{"compound": "In-Ga-Zn oxide (amorphous, 1:1:4 metal atomic ratio)", "system": "O atom (bonded to 1 Ga and 2 Zn; 3.04 Å from the defect) at an O vacancy holding one H (charge -1; as H on metal; the missing O was bonded to 1 In and 2 Zn; nearest metals Zn at 1.6 Å, Zn at 1.8 Å, In at 1.8 Å, Zn at 2.8 Å and In at 2.9 Å)", "method": "DFT-r2SCAN", "remark": "such values missed their lab check; a learned potential made the glass; metals trap two of the electrons, and in HSE06 such forms are almost never as stable as charge +1", "C_Q(¹⁷O) [MHz]": 4.76, "electric-field-gradient (EFG) asymmetry η": 0.42}
{"compound": "anatase TiO₂(101) without adsorbates", "system": "reaction AlCl3 → AlCl2* + Cl* (dissociative adsorption), simulation cell of area 1.16 nm²", "method": "rev-vdW-DF2//r²SCAN+rVV10", "remark": "not checked against measurements", "reactant adsorption energy (negative if bound) [eV]": -2.41, "E(product) − E(separated reactants) [eV]": -2.27, "reaction energy from infinitely separated reactants to the product, best site found [eV]": -2.44}
{"compound": "*HCOO → *HCO + *O over Pt(111)", "method": "harmonic transition-state theory on RPBE//rev-vdW-DF2", "log10 of the rate constant of the forward reaction in s⁻¹ at 200 °C": -5.8, "log10 of the rate constant of the forward reaction in s⁻¹ at 300 °C": -2.6, "log10 of the rate constant of the forward reaction in s⁻¹ at 400 °C": -0.3, "log10 of the site-normalized backward rate constant in s⁻¹ at unit coverages, 300 °C": 2.9}
{"compound": "zinc-blende aluminum antimonide", "system": "Co-for-Al substitution, q = -1, 2S = 3, no scattering by free electrons or holes", "method": "PBEsol (partly with r²SCAN force constants) + T-matrix and Boltzmann transport", "remark": "the same calculation in r2SCAN missed its lab check on dopants that give free carriers; the defect's scattering is probably a little low; leaves out scattering by the defect's spin or reorientation", "defect concentration n_d that lowers κ_L by 10% at room temperature [cm⁻³]": 4.3e+19, "defect concentration n_d that lowers κ_L by 50% at room temperature [cm⁻³]": 5.9e+20}
{"compound": "rock-salt magnesium oxide", "system": "Ga-for-Mg substitution complexed with a Sc-for-Mg substitution, charge -1, spin 1/2, about C2v symmetry, nucleus: O with 5 Mg at 2.07 to 2.12 Å and 1 Sc at 2.32 Å, 2.32 Å from the atom with the most spin, mean of 2 alike", "method": "r²SCAN on HSE06 geometries", "remark": "in a test radical the isotropic part was over 25% off the all-electron value", "¹⁷O isotropic hyperfine coupling constant [MHz]": -0.12, "¹⁷O anisotropic hfi parameter (A∥ − a)/2 [MHz]": -0.75}
{"compound": "tantalum carbide (TaC)", "space_group": "No. 225", "system": "free-standing 2.9 nm thick (100) film, at 300 K, for charge transport in the [001] direction in a slab of 13 atomic planes", "method": "PBEsol + non-self-consistent spin-orbit coupling on rescaled r²SCAN geometries", "remark": "not checked against measurements", "width-normalised ballistic conductance for a chemical potential shift of -0.2 eV [G₀/nm]": 30.5, "width-normalised ballistic conductance for a chemical potential shift of -0.1 eV [G₀/nm]": 31.8, "width-normalised ballistic conductance for a chemical potential shift of +0.1 eV [G₀/nm]": 35.9, "width-normalised ballistic conductance for a chemical potential shift of +0.2 eV [G₀/nm]": 37.1}
{"compound": "nitrogen substituting for oxygen in amorphous indium gallium oxide with In:Ga = 1:5", "method": "DD-PBE0", "remark": "a learned potential made the glass; not checked against measurements, and a related check on crystals missed", "std. dev. of the charge-state transition level ε(+1/-1) over sites [eV]": 0.34, "SD over sites of the (+1/-1) CTL above the VBM [eV]": 0.30}
{"compound": "oxygen vacancy near the a-La₂O₃/a-HfO₂ interface", "system": "a-HfO₂ side, 3.2 Å from interface 2, site with 3 Hf nearest neighbors", "method": "DFT-HSE06", "remark": "one site in one model; this method missed its lab check", "Hubbard U of the defect level, U_eff, with q = 0 as the middle charge state [eV]": 0.59, "Hubbard U of the defect level, U_eff, with q = -1 as the middle charge state [eV]": 0.16}
{"compound": "cuprous oxide (Cu₂O)", "space_group": "No. 224", "system": "Zn-for-Cu substitution complexed with an O vacancy defect, lowest-energy structure taken separately for each charge", "method": "DFT-r2SCAN", "remark": "not checked against measurements", "(+/0) defect level above the top of the valence band [eV]": 0.63, "pressure derivative of the (+1/0) level position above the valence-band maximum [meV/GPa]": 12, "pressure coefficient of E_C − ε(+1/0) [meV/GPa]": 6}
{"compound": "Al diffusion along the Σ13 symmetric tilt grain boundary of bcc Mo with boundary plane (510) and tilt axis [001]", "method": "DFT-r2SCAN", "remark": "this method missed its lab check", "E_seg relative to the most stable bulk Mo site (negative = bound) [eV]": -0.30}
{"compound": "a CuInP2S6-type monolayer of AgGaP2S6", "system": "in a form with no polar shift, on the polar form's lattice", "method": "DFT-r2SCAN", "remark": "not checked against measurements; it has no polar well", "total energy referenced to the polar configuration [meV per 10-atom cell]": -0.02}
{"compound": "shorted capacitor of tetragonal (P42/nmc) HfO2 (100) between O-ended RuO2(100) electrodes", "system": "8 cation planes thick, clamped to the polar phase's lattice, pseudocubic indices, fourfold axis in the plane along the polar phase's long axis, rutile RuO2 strained to fit the film, abrupt single-domain model", "method": "RPBE on r²SCAN+rVV10 geometries", "remark": "not checked against measurements; the film's middle turned polar; an electrode reconstructed; an energy is sensitive to spin; an electrode reconstructed in the reference capacitor", "energy difference ΔE with respect to the equivalent polar-film capacitor [meV per formula unit]": -39}
{"compound": "Ir(110)/Hf₀.₅Zr₀.₅O₂(100)/Ir(110) heterostructure in short circuit with Hf₀.₅Zr₀.₅O₂ in the P42/nmc phase", "system": "8 cation planes thick, ordered alloy, clamped to the polar phase's lattice, pseudocubic indices, fourfold axis in the plane along the polar phase's long axis, fcc Ir strained to fit the film, abrupt single-domain model", "method": "LDA on r²SCAN+rVV10 geometries", "remark": "not checked against measurements", "energy difference ΔE with respect to the equivalent polar-film capacitor [meV per formula unit]": 55, "energy relative to the polar capacitor attributable to the two interfaces plus the field [J m-2]": -0.02}
{"compound": "silicon (111) surface, initially bare with a (2×2) adatom and rest-atom structure, with 3.9 × 10¹⁴ Br atoms/cm² adsorbed", "system": "removal of one surface atom as SiBr(g), cell area 1.53 nm²", "method": "HSE06//r²SCAN+rVV10", "remark": "not checked against measurements; an upper bound", "removal energy of the most easily removed site found, with surface species providing any ligands [eV]": 4.21}
{"compound": "one Ge adatom on O/TiN(111) (θ_O = 1 ML, O on the sites of the next N layer)", "method": "r²SCAN+rVV10", "remark": "not checked against measurements; an idealized termination", "adatom adsorption energy, E_ads = E(slab+atom) − E(slab) − E(atom) [eV]": -2.996}
{"compound": "Si₂Cl₆(ad) → 2 SiCl₃(ad) on Si-terminated Mo₃Si(110), precovered with 5.9 Br per nm²", "system": "A = 1.35 nm²", "method": "RPBE//rev-vdW-DF2", "remark": "the layer rearranges into a higher form than its reference, and a lower one may exist; a lower path may have been missed; further bonds break past the saddle", "apparent activation barrier, referenced to the gas-phase reactant [eV]": 4.19}